Computed values

Task: estimate the PET-MAD-S 1.6 (machine-learned potential) result for Nb₂V₂CN₃ (Imm2) (+1.5% uniaxial deformation along [001]).
Answer: energy relative to the unstrained cell 3.401 meV/atom and uniaxial stress, positive in tension 7.439 GPa